Computed values

crystal & space group & system & method & remark & result \\
\hline
In2Ag4Ca3 & C2/m & [100] axis strained uniaxially by +2.4% & DFT (r2SCAN) & - & cell length a 11.57 Å; b lattice parameter 4.713 Å; c lattice constant 9.103 Å; calculated density 5.812 g/cc; average nearest-neighbor distance ⟨d_NN⟩ 2.922 Å; minimum first-shell distance around Ca 3.112 Å \\
MgSnF6 & P4/mmm & P4/mmm order with 67% unlike pairs & PET-MAD-S 1.6 (machine-learned potential) & - & configurational energy (Fm-3m ordering taken as zero) 80.46 meV/atom \\
K3SeO4F & P-43m & lattice fixed to that of K3TeO4F & DFT-PBEsol & doubtful & directional harmonic mean hole mass ⟨1/m_h*⟩⁻¹ 5.817 mₑ \\
ZnPo & P63mc & (0001) in-plane biaxial strain of +3% & DFT-PBEsol & - & elastic strain energy 13.83 meV/atom; mean in-plane stress (negative in compression) 2.286 GPa \\
MnNi6Cu & P4/mmm & - & r2SCAN+rVV10 & - & ΔH_f -0.08 eV per atom \\
CrP2Se6 & R3 & +3% biaxial strain in the (0001) plane, other dimensions held & rev-vdW-DF2 & - & magnetic moment 0.22 Bohr magnetons per atom \\
Cu2ZnSiSSe3 & P1 & - & DFT-PBEsol & - & volume 20.0 Å^3/atom \\
Ba2CdP2 & Cmc21 & - & PET-MAD-S 1.6 (machine-learned potential) & without LO-TO splitting & ω_max(Γ) 247 cm^-1 \\
chalcopyrite MgGeP2 & - & (001) in-plane biaxial strain of +3% & SCAN & - & effective mass of electrons 0.37 mₑ \\
fcc Rn & - & - & r2SCAN+D4+SOC & - & volume 66.3 Å^3/atom \\
CdMgBa2As4 & I-4m2 & - & PET-MAD-S 1.6 (machine-learned potential) & - & ΔH_f -0.91 eV per atom \\
IrGeTe4 & P2/m & - & r2SCAN+rVV10 & - & Debye characteristic temperature from elastic data 224.5 K \\